Computed values

formula  symmetry  system  method  remark  result
thermal ALD of Ni2Si on Ni-terminated δ-Ni2Si(100) (b < a < c setting) using Ni(CO)4 followed by SiH2I2  -  doses: 10 Pa for 2 s then 100 Pa for 10 s, with 5 s purges  a mean-field microkinetic model on RPBE//rev-vdW-DF2 (worse than guessing on published processes)  this model missed its lab check; growth from the precursor alone may be false; the model has no sink for the precursor's carbon, so any that stays limits growth; some by-products' volatility is assumed; saturation is unsure, as dense layers rebuild the surface; unlimited, CVD-like growth from an endless supply of gas, off the film's composition, with solid C favoured  net Ni loading per cycle at T = 200 °C 1700 atoms/nm²; net Ni loading per cycle at T = 300 °C 28000 atoms/nm²
amorphous In-Ga mixed oxide with a molar In-to-Ga ratio of 1:2  -  O atom (neighbours Ga at 1.85 Å (which has 4 O), Ga at 1.90 Å (5 O), In at 2.11 Å (5 O); 2.6 Å from the defect) at an O vacancy (charge +2; the missing O was bonded to 3 Ga; nearest metals Ga at 1.8 Å, Ga at 2.1 Å, Ga at 2.8 Å, In at 3.1 Å and Ga at 3.5 Å)  HSE06 ΔSCF on r²SCAN geometries  not checked against measurements; a learned potential made the glass; without the cell's charged background, about 0.2 eV higher per unit of positive charge  O 1s chemical shift in binding energy, referenced to the average of all O sites in the defect-free film 0.27 eV
aluminum nitride (AlN)  -  scandium on the aluminum site adjacent to an aluminum vacancy defect (Sc_Al–Vac_Al), charge -1, spin 1, about Cs symmetry, nucleus: N with 2 Al at 1.79 Å and 1 Sc at 1.96 Å, 3.29 Å from the atom with the most spin  DD-PBE0 on HSE06 geometries  -  ¹⁴N isotropic hyperfine coupling constant 5.42 MHz; ¹⁴N anisotropic hyperfine constant b (A∥ = a + 2b) 2.97 MHz; ¹⁴N quadrupole coupling constant e²qQ/h -1.51 MHz; site spin magnetisation (Voronoi-cell integration) 0.127 electrons
O vacancy capturing one H in amorphous In-Sn-O (In:Sn = 5:1)  -  site mean  DD-PBE0 + transition-state theory with r²SCAN prefactors  a learned potential made the glass; not checked against measurements; in r2SCAN it would probably ionise first at some sites  log10 k_hop(100 °C) in s⁻¹, minimum-Ea transfer of H from a metal cation to a lattice oxygen giving OH, charge state +1 -1.7; log10 k_hop(250 °C) in s⁻¹, minimum-Ea transfer of H from a metal cation to a lattice oxygen giving OH, charge state +1 2.6; log10 k_hop(400 °C) in s⁻¹, minimum-Ea transfer of H from a metal cation to a lattice oxygen giving OH, charge state +1 5.0
trigonal Al3Ni2  P-3m1, no. 164  vacancy-mediated tungsten diffusion, replacing aluminum, with an aluminum-site vacancy as its partner  r2SCAN  not checked against measurements; activation energies built on it missed their lab check  activation energy for migration within the (001) plane 1.09 eV; upper bound on the barrier to 3D long-range migration, Em 1.40 eV; peak energy of the highest impurity–vacancy exchange step, measured from the most strongly bound impurity–vacancy pair 1.09 eV
Ti(CH3)Cl3(ads) on C54-TiSi2(111) (Si-term., 5.9 I/nm² preadsorbed)  -  surface cell area 1.36 nm²  RPBE//rev-vdW-DF2  the same calculation in rev-vdW-DF2 missed its lab check on clean surfaces; an adsorbed state may be short-lived; the layer has a lower arrangement that the search missed  chemisorption or physisorption energy (negative if bound) 0.47 eV
β-silicon nitride  -  tantalum interstitial (Ta_i), total magnetic moment 2 μB for q = +1 and 1 μB for q = 0  DD-r²SCAN  such barriers missed their lab check, and real ones can be far lower  classical electron capture barrier at charge +1 from the configuration coordinate diagram 1.84 eV; nonradiative electron capture barrier in the Marcus approximation, charge state +1 before capture 1.34 eV
a free-standing (100) film of 6 cation layers cut from polar orthorhombic (Pca21) ZrO2  -  polar axis c, 1×2 cell, bare, doped with 2 Lu for Zr and 1 O vacancy per 51 Å² cell, dopants in the outermost cation layer  r²SCAN+rVV10  not checked against measurements; the doped film is only metastable  E_sol(Lu), bixbyite Lu2O3 consumed, monoclinic ZrO2 released 0.302 eV per Lu; E_vac offset change vs. undoped film (dopant-side face − far face) -0.55 eV